First-principles data

We ran r²SCAN+rVV10 on cubic Ga15BiSb16 (I-43m, No. 217) and found that its mean atomic volume is 29.5 A^3/atom.
When tetragonal LiAgF4 (I4/mcm, No. 140) is calculated with r2SCAN meta-GGA, the magnetization M is 0.00 Bohr magnetons per atom.
We ran r2SCAN meta-GGA on hexagonal WRe2N (P-6m2, No. 187) and found that its shear modulus of elasticity is 164 GPa and its elastic modulus is 432 GPa.
We ran r2SCAN meta-GGA on orthorhombic Sc2WRe5N12 (Amm2, No. 38) and found that its bulk modulus is 216 GPa.
When CsInB2N2 (P63/mmc) is calculated with r2SCAN meta-GGA, the formation energy from the elements is -0.97 eV per atom.
When orthorhombic CdSiN2 (Pna21, No. 33) is calculated with r2SCAN meta-GGA, the D_calc is 5.90 g/cc, the formation energy ΔE_cp relative to the most competing phases is 17 meV per atom and the cohesive energy (E_coh) is 4.56 eV per atom.
We ran r2SCAN meta-GGA on hexagonal Nb12Al3C8 (P63/mcm, No. 193) and found that its formation energy from the elements is -0.66 eV per atom.
We ran r2SCAN meta-GGA on the (02-21) surface plane of rhombohedral S3O9 (R3m, No. 160) and found that its γ_surf is 0.03 J/m².
When BiVO4 (P21/m) is calculated with r²SCAN+D4, the magnetization M is 0.00 Bohr magnetons per atom.
When monoclinic BaSb2P (C2/m, No. 12) is calculated with r²SCAN+rVV10, the shear modulus of elasticity is 20 GPa and the elastic modulus is 50 GPa.
We ran r²SCAN, against HSE06's band edges on an interstitial copper atom in monoclinic TiGe3O8 (P21/c, No. 14) and found that its donor ionization energy is 0.52 eV and its energy separation between the deepest defect level and the nearest band edge is 1.39 eV.
We ran r2SCAN meta-GGA on monoclinic Rb2KHgInTeS3 (P21/c, No. 14) and found that its D_calc is 4.19 g/cc, its formation energy ΔE_cp relative to the most competing phases is 18 meV per atom and its cohesive energy (E_coh) is 2.86 eV per atom.
When tetragonal K4Li2MgSiAs4 (I-42m, No. 121) is calculated with r²SCAN+rVV10, the mean atomic volume is 24.1 A^3/atom.
We ran r2SCAN meta-GGA on orthorhombic ScTi2N (Cmmm, No. 65) and found that its formation energy from the elements is -1.02 eV per atom.
When monoclinic CuNb2F14 (C2, No. 5) is calculated with r²SCAN+rVV10, the mean atomic volume is 14.4 A^3/atom.
When a neutral nickel-site vacancy in orthorhombic CaNi14FeO16 (Cmmm, No. 65) is calculated with r²SCAN+U, the vacancy-induced change in total magnetic moment is 0.00 μ_B.
We ran r2SCAN meta-GGA on trigonal Mg2Ti2C (P-3m1, No. 164) and found that its bulk modulus is 84 GPa.
When defect chalcopyrite ZnGa2S4 (I-4) is calculated with r2SCAN meta-GGA, the calculated smallest direct gap is 2.92 eV.
We ran r2SCAN meta-GGA on monoclinic CrFe2Pd4 (C2/m, No. 12) and found that its calculated energy gap is 0.00 eV.
We ran r2SCAN meta-GGA on the (101) surface plane of monoclinic Ba5Sn2O9 (C2, No. 5) and found that its ionization potential is 2.72 eV.
We ran r2SCAN meta-GGA on HfO2 (P-3m1) and found that its calculated energy gap is 5.14 eV. In experiments on HfO2 (monoclinic, P21/c), the band gap is 6.0 eV (approximate).
We ran r2SCAN meta-GGA on rhombohedral NaLi5MgTe4 (R3m, No. 160) and found that its magnitude of the exchange splitting of the conduction band edge is 0.00 eV, its splitting between the lowest and next conduction bands at the conduction band minimum is 1.07 eV, its minimum splitting between the top two valence bands near the VBM is 0.00 eV, its lowest hole effective mass in any crystal direction is 0.85 m₀, its depth of the highest opposite-spin valence state below the valence band maximum is 0.00 eV and its separation ΔE between the top valence band and the next lower band at the hole band edge is 0.00 eV.
We ran r2SCAN meta-GGA on the (0001) surface plane of trigonal NaIrS2 (P-3m1, No. 164) and found that its γ_surf is 0.71 J/m².
When tetragonal LiAgZnSnTe4 (I-4, No. 82) is calculated with r²SCAN+rVV10, the D_calc is 5.40 g/cc, the formation energy ΔE_cp relative to the most competing phases is 17 meV per atom and the cohesive energy (E_coh) is 2.94 eV per atom.
When the (10-14) surface of Mg2SeS (R-3m) is calculated with r²SCAN+rVV10, the γ_surf is 0.56 J/m².
When IrSe2 (P-3m1) is calculated with r2SCAN meta-GGA, the shear modulus of elasticity is 26 GPa and the elastic modulus is 69 GPa.
We ran r2SCAN meta-GGA on orthorhombic Y3Zr2Sn2Ge (Cmcm, No. 63) and found that its shear modulus of elasticity is 56 GPa and its elastic modulus is 139 GPa.
We ran r2SCAN meta-GGA on hexagonal CaHg2 (P6/mmm, No. 191) and found that its magnetization M is 0.00 Bohr magnetons per atom.
When orthorhombic NaCrTiO4 (Pnma, No. 62) is calculated with HSE06 hybrid DFT, the calculated smallest direct gap is 3.31 eV.
When monoclinic Mg3Se2S (C2, No. 5) is calculated with r²SCAN+rVV10, the formation energy from the elements is -1.51 eV per atom.
When Ta3Sn2C2 (P63/mmc) is calculated with r2SCAN meta-GGA, the formation energy from the elements is -0.36 eV per atom.
We ran r2SCAN meta-GGA on hexagonal Mg2Co3Ge (P63/mmc, No. 194) and found that its site magnetic moment (max.) is 1.72 μ_B, its magnetisation μ_0M is 0.00 T, its magnitude of the spin polarization at the Fermi level is 0.00 % and its E(lowest non-FM order) − E(FM) is -10 meV per magnetic atom.